Calculated properties

* Sn2GeSiO8 (I-4): SevenNet-0 (machine-learned potential) arithmetic mean of the Voigt and Reuss shear moduli 43.14 GPa, aggregate Young's modulus Y (VRH) 119.8 GPa, c$_{11}$ 331.3 GPa, c$_{12}$ 196.3 GPa, c$_{13}$ 125.0 GPa, c$_{33}$ 183.7 GPa